Compound; System; Theory; Remark; ΔBE(Hf 4f7/2) vs. the substrate peak [eV]
amorphous HfO2 surface at a coverage of 6.7 F atoms per nm²; "surface Hf atom (bonded to 4 O and 2 F, and to F of the adsorbate; 3.4 Å below the adsorbate-free surface's top heavy atom) beside intact adsorbed WF6, θ = 0.84 nm⁻²"; HSE06 ΔSCF on r2SCAN+rVV10 geometries; "its lab check passed, but had no case like this; one small patch, and a learned potential made the glass; the surface is metastable, as it has a lower form; a bond of the surface opens; less sure for a transition metal in a compound"; 0.94